Calculated properties

Nb5Pt3 in Cmmm / HSE06 / theoretical bandgap energy 0.00 eV
L12 Ni3Fe in Pm-3m / HSE06 / theoretical bandgap energy 0.00 eV
WAl in P4/mmm / PBEsol / D(E) averaged from about 0.2 eV below to about 0.2 eV above EF 0.551 states/eV per atom / average vF 7.677 10⁵ m/s
AlN in F-43m, +2.25% shear strain between [110] and [001] / PBEsol on HSE06 bands + spin-orbit coupling / electron mobility (directional average, 300 K) 621.6 cm2/V·s / hole mobility μh at 300 K (averaged over directions) 46.32 cm2/V·s; vs expt.: unstrained AlN (P63mc): electron mobility = 426 cm²/(V s), hole mobility = 14 cm²/(V s) (298 K)
W2TiCr3 in Amm2 / r2SCAN+rVV10 / average volume per atom 13.5 Å3/atom
Ni3In in P63/mmc, -1.6% uniaxial strain along [1-100] / HISS (remark: doubtful: the cell isn't fully relaxed) / net spin moment 0.70 Bohr magnetons per atom
TaCo2B2 in I4/mmm / HSE06 / theoretical bandgap energy 0.00 eV
B7P2As3Sb2 in R3m, +2.4% biaxial strain in the (11-20) plane / PET-MAD-S 1.6 (machine-learned potential) / lowest ω_opt(Γ) (< 0 if imaginary) 62.97 cm^-1
Cs2CaH2F2 in I4/mmm, P = 1 GPa / r2SCAN (remark: without LO-TO splitting) / ω_max(Γ) 976 cm^-1
TiMoN in Imma / PBEsol / average volume per atom 11.8 Å3/atom
HfZrMoN2 in R3m / PET-OMAD-S (machine-learned potential) / bulk modulus K 232 GPa
In2GaTe3 in P-3m1, -2% equibiaxial strain in (0001) / SCAN / D(E) averaged from about 0.2 eV below to about 0.2 eV above EF 0.369 states/eV per atom
D019 WCo3 / PBEsol (remark: without LO-TO splitting) / ω_max(Γ) 310 cm^-1
MnFePtGa in F-43m / r2SCAN / D(E) averaged from about 0.2 eV below to about 0.2 eV above EF 1.246 states/eV per atom / average vF 2.309 10⁵ m/s / spin polarization near EF -70.27 % / largest local spin magnetic moment μ_spin 3.562 μB
Ca2Ag3 in P-3m1 / r2SCAN / crystal density 5.128 g cm⁻³ / average distance from each atom to its closest neighbor 2.936 angstrom / unit-cell edge length a 4.762 angstrom / lattice parameter c 6.657 angstrom / average first-shell bond length around the Ag site 3.035 angstrom
YInS2 in R-3m, lattice fixed to that of ScInS2 / PBEsol (remark: doubtful: the gap is so narrow that the bands may be crossed or inverted) / theoretical Eg^dir 0.776 eV